Calculated properties

DFT (PBEsol) predicts that the (010) surface of Sc2S3 [C2/c] (10.8 Å film) has an E_vac − E_CBM of 4.27 eV.
DFT (PBEsol) predicts that the (10-10) facet of trigonal AlGeO3 [#162] (slab thickness = 8.4 Å) has an E_vac − E_CBM of 3.71 eV.
r²SCAN+rVV10 gives the (100) surface of BPSe4 [I-4] (11.2 Å film) an E_vac − E_CBM of 4.05 eV.
HISS gives the (010) facet of monoclinic Sc2GaAlN4 [#12] (slab thickness = 4.6 Å) an E_vac − E_CBM of 2.52 eV.
BLYP+D3 gives the (100) facet of tetragonal NaMg2AlSe4 [#121] (slab thickness = 12.6 Å) an E_vac − E_CBM of 3.41 eV.
DFT-LDA gives the (11-20) facet of trigonal copper gallium ditelluride [#156] (slab thickness = 6.4 Å) an E_vac − E_CBM of 4.52 eV.
r2SCAN meta-GGA predicts that the (100) facet of orthorhombic RhGeTe [#61] (slab thickness = 9.5 Å) has an E_vac − E_CBM of 4.80 eV.
DFT (PBEsol) predicts that the (110) facet of monoclinic Hg2InSe [#12] (slab thickness = 7.8 Å) has an E_vac − E_CBM of 4.12 eV.